Formula & Symmetry & Functional & Result \\
\hline
B1 Cu1 F5 & No. 85 & r2SCAN & nearest-neighbour B–F distance 1.40 Å; nearest-neighbour Cu–F distance 1.87 Å \\
Pt6 Sb1 Zn1 & No. 225 & r2SCAN & distance between nearest platinum atoms 2.81 Å; nearest-neighbour Pt–Sb distance 2.81 Å; nearest-neighbour Pt–Zn distance 2.81 Å \\